Computed values

At the r2SCAN level, phosphorus at the symmetric [-111] tilt boundary Σ7 (321) of bcc molybdenum (substitutional (Mo replaced), solute loading 1.08 atoms per nm²) shows a shortest P-Mo distance of 2.43 Å, a Bader charge of the P solute of -1.12 e and an expansion normal to the boundary, relative to the clean one of -0.09 Å.